We ran rSCAN on ZnZrH6 (R-3m, no. 166) (pressure: 20 GPa) (remark: doubtful) and found that its density of states within about 0.2 eV of the Fermi energy is 0.030 states/eV per atom.